Simulation summary

We ran rev-vdW-DF2 on SiF4* → SiF3* + F* on Si-terminated PtSi(011) (b < a < c) with 10.1 Si nm⁻² preadsorbed (slab area 1.58 × 10⁻¹⁴ cm² per cell) and found that its d(Si–F) at the transition state for the bond being cleaved is 1.84 angstrom, its absolute value of the transition-state imaginary frequency, frozen slab is 71 cm-1, its q_Bader(ads) at the TS is -0.59 e and its ZPVE correction to the forward barrier height is -0.04 eV. When a C atom (bonded to 2 O) of intact adsorbed CO2 on a-HfO2 (6.7 F/nm²) (adsorbed at an areal density of 0.84/nm²) is calculated with r2SCAN on r2SCAN+rVV10 geometries (remark: one small patch, and a learned potential made the glass; the surface is metastable, as it has a lower form; a bond of the surface opens; less sure, as electrons probably drifted into a level that the hole pulls down), the Bader charge on C in the core-hole state, including the charge of the hole is 1.10 e and the gain in QTAIM electron population of the adsorbate due to the core hole (exaggerates the charge transfer) is 0.43. We ran RPBE//rev-vdW-DF2 on the reaction Al(CH3)2Cl* → Al(CH3)Cl* + CH3* on Al-terminated Al3Ti(110) precovered with 8.6 Br per nm² (1.4 nm² cell) (remark: the layer has a lower arrangement that the search missed; counts from the reactant's rearranged layer; the top may be too high, as its layer is in a higher form than the reactant's; may include a further rebuilding of the surface; a lower path, on which other bonds change too, may exist; only an estimate, as no saddle converged) and found that its transition-state energy relative to the gas-phase reactant is 5.65 eV. We ran RPBE//rev-vdW-DF2 on the reaction TaH3(NH3)Cp2* → TaH3Cp2* + NH3* on N-terminated ε-TaN(10-11) (remark: this method puts whole depositions too far uphill; an adsorbate's ring lies on the surface, and has nearly left its metal) and found that its energy change of the surface reaction, each species adsorbed on its own is -1.73 eV. When one impact of a neutral 25 eV Br atom on clean Si(100)-p(2×2) with buckled dimers (0° off-normal, 0 K slab, initial line of flight 1.79 Å from Si in the top layer and 0.84 Å from Si at z = 1.4 Å, depth z positive into the slab from the outermost host atom) is calculated with r2SCAN molecular dynamics (remark: one trajectory, not a mean), the projectile kinetic energy Ek at time 41.1 fs is 20.39 eV, the projectile kinetic energy Ek at time 50.6 fs is 14.57 eV, the projectile kinetic energy Ek at time 166.2 fs is 0.23 eV, the projectile kinetic energy Ek at time 361.2 fs is 1.22 eV, the projectile kinetic energy Ek at time 511.2 fs is 1.47 eV and the projectile kinetic energy Ek at time 694.2 fs is 0.95 eV. We ran LAK + defect scattering theory on an added In atom in CoSi2 (cobalt disilicide) (No. 225) (in a Si site, the original Si pushed off it) (remark: not checked against measurements; less reliable, as a host atom has left its site) and found that its residual resistivity per atomic percent in the dilute limit is 18.0 μΩ cm per at.%. When F on O's site next to interstitial H in ZrSiO4 (I41/amd) (charge +1, spin 1/2, about C1 symmetry, nucleus: F with 1 Si at 1.66 Å and 2 Zr at 2.35 to 2.54 Å, part of the defect, 2.35 Å from the atom with the most spin) is calculated with DD-PBE0 on HSE06 geometries (remark: this charge is never the stable one), the ¹⁹F isotropic hyperfine interaction A_iso is -4.31 MHz, the anisotropic ¹⁹F hyperfine constant b (A∥ = a + 2b) is 12.4 MHz and the site spin magnetisation (Voronoi-cell integration) is 0.035 electrons. When an intermediate of the gas-phase abstraction MoI4 + CH3 → MoI3 + CH3I (quartet, with both the old and the new bonds, off the path) is calculated with PW6B95-D3(BJ)//ωB97X-D3(BJ) (remark: not checked against measurements), the H − H(separated reactants) at 298 K is -49.1 kJ mol⁻¹. When the band of the O-H stretch of hydrogen-bonded OH bonded to Ga and In (one mode per cell) at the reacting site before the step O-H* + O-MoO2Cl* → (O)2MoO2* + HCl (earlier: MoO2Cl2 binds at O-H and loses Cl as HCl) on amorphous InGaZnO4 with 6.9 OH per nm² (1.2 nm² cell) is calculated with DFT-PBEsol (remark: such values missed their lab check in r2SCAN+rVV10; one small patch, and a learned potential made the glass), the harmonic frequency is 3109 cm-1. We ran r2SCAN + one-dimensional multiphonon theory with HSE06 coupling on F on O's site next to Hf on Si's site in alpha-quartz SiO2 (P3221) (net spin 1 μB at charge 0 and 0 μB at charge -1, in a metastable form at charge 0) (remark: one charge is never the lowest (negative U); it has rearranged away from the named sites; one vibration describes it poorly; other routes probably dominate; depends on where the coupling is taken; such values missed their lab check badly, and real capture can be far faster) and found that its hole capture cross section by direct multiphonon emission at room temperature for the defect in charge state -1 is 4.8e-19 cm². When Sc at the Si position in sinoite (disilicon dinitride oxide) (charge 0, spin 1/2, about C1 symmetry, nucleus: O with 2 Si at 1.61 to 1.64 Å, 2.64 Å from the atom with the most spin) is calculated with PBEsol on HSE06 geometries, the ¹⁷O isotropic hyperfine coupling constant is -7.00 MHz, the electron–nuclear dipolar coupling constant T for ¹⁷O (A∥ = A_iso + 2T) is -5.13 MHz, the quadrupolar coupling constant χ of oxygen-17 is -4.69 MHz and the site spin magnetisation (Voronoi-cell integration) is 0.029 electrons. We ran B3LYP-D4/C-PCM on the 1st TS of Sn-O scission in SnO2 wet etching (etchant H3PO4, water solvent, cluster model Sn(OH)3-OSn(OH)3) (2 further explicit waters, etchant at 1 mol/L, a path on which the metal first binds the new group; at this point: Sn-O forms and H transfer) and found that its d(Sn–O) for the bond to the leaving group is 2.088 angstrom, its imaginary frequency magnitude is 51 cm-1, its incipient Sn–O bond length is 3.374 angstrom and its attack angle relative to the bond to the leaving group is 84 °. When IrF6 on Al/Ir-terminated IrAl(110) with 15.6 preadsorbed Ir atoms per nm² (slab area 1.02 × 10⁻¹⁴ cm² per cell) is calculated with optB88-vdW//rev-vdW-DF2 (remark: the same calculation in rev-vdW-DF2 missed its lab check on clean surfaces), the adsorption energy (negative values indicate binding) is -2.73 eV. When aqueous acid attack by H3O⁺ on cluster-modeled InP (InCl2(H2O)-PH2) with hydrolytic In-P bond rupture (hydrolysis reaction, 3 additional explicit waters, etchant concentration 1 mol/L) is calculated with PBE0-D3(BJ)/SMD//B3LYP-D4 (remark: this method missed its lab check; includes the metal's uptake of water; the metal may hold too few waters), the first-TS Gibbs energy measured from the separated reactants, 2 H transfers, 25 °C is 57.7 kJ mol⁻¹. When the reaction NH3* → NH2* + H* on Ru(0001) precovered with 1.9 (MeCp) per nm² (1.59 nm² cell) is calculated with RPBE//rev-vdW-DF2, the reaction barrier measured from the adsorbed reactant is 1.15 eV and the activation barrier for the back reaction starting from separately adsorbed products is 1.29 eV. When OC(O)CHC(O)O* → OC(O)CHCO* + O* on Pt(111) is calculated with harmonic transition-state theory on rev-vdW-DF2 (remark: this method missed its lab check on barriers), the log10(kf/s⁻¹) at 200 °C is 3.1, the log10(kf/s⁻¹) at 300 °C is 4.9, the log10(kf/s⁻¹) at 400 °C is 6.1 and the log10 of the reverse rate coefficient in s⁻¹ per surface site at 300 °C, for unit coverages of the reacting species is 4.3.